Computed values

1. Sc$_3$CrRu$_4$ (No. 123): DFT-r2SCAN NN Cr–Ru separation 2.63 angstrom, NN Sc–Ru separation 2.72 angstrom
2. NaSr2PuO6 (P21/c): DFT-r2SCAN NN Pu–O separation 1.99 angstrom, NN Na–O separation 2.34 angstrom, NN Sr–O separation 2.49 angstrom
3. Ti$_6$PtZn (No. 200): DFT-r2SCAN minimum Ti–Ti interatomic distance 2.51 angstrom, NN Ti–Pt separation 2.82 angstrom, NN Ti–Zn separation 2.82 angstrom
4. LaMn$_3$Ge$_2$ (No. 194): DFT-r2SCAN NN Mn–Ge separation 2.55 angstrom, minimum Mn–Mn interatomic distance 2.69 angstrom, NN La–Ge separation 3.18 angstrom
5. Al$_2$AmS$_4$ (No. 66): DFT-r2SCAN NN Al–S separation 2.25 angstrom, NN Am–S separation 3.08 angstrom
6. Zr5BSb3 (P63/mcm): DFT-r2SCAN NN Zr–B separation 2.45 angstrom, minimum Zr–Zr interatomic distance 2.89 angstrom, NN Zr–Sb separation 2.95 angstrom
7. La$_2$Pd$_3$ZnAs$_4$ (No. 115): DFT-r2SCAN NN Pd–As separation 2.49 angstrom, NN Zn–As separation 2.60 angstrom, NN La–As separation 3.30 angstrom
8. CsBrO$_3$ (No. 160): DFT-r2SCAN NN Br–O separation 1.66 angstrom, NN Cs–O separation 3.23 angstrom
9. Pd$_8$Ge$_2$Te (No. 12): DFT-r2SCAN NN Pd–Ge separation 2.45 angstrom, NN Pd–Te separation 2.70 angstrom
10. CuAgAu14 (Amm2): DFT-r2SCAN NN Cu–Au separation 2.83 angstrom, minimum Au–Au interatomic distance 2.85 angstrom, NN Ag–Au separation 2.87 angstrom
11. Cs$_2$RbHoCl$_6$ (No. 14): r2SCAN+rVV10 NN Ho–Cl separation 2.61 angstrom, NN Rb–Cl separation 3.13 angstrom, NN Cs–Cl separation 3.45 angstrom
12. Nb$_2$MnCo$_3$ (No. 166): DFT-r2SCAN NN Mn–Co separation 2.39 angstrom, NN Nb–Co separation 2.79 angstrom
13. La$_4$RuPt$_2$ (No. 55): DFT-r2SCAN NN La–Ru separation 2.72 angstrom, NN La–Pt separation 3.01 angstrom
14. ZrOsP (Pnma): DFT-r2SCAN NN Os–P separation 2.41 angstrom, NN Zr–P separation 2.76 angstrom
15. K$_2$CuMgBr$_5$ (No. 36): r2SCAN+rVV10 NN Cu–Br separation 2.35 angstrom, NN Mg–Br separation 2.61 angstrom, NN K–Br separation 3.17 angstrom
16. VIrCuGa (No. 216): DFT-r2SCAN NN Ir–Ga separation 2.59 angstrom, NN V–Cu separation 2.59 angstrom, NN V–Ir separation 2.59 angstrom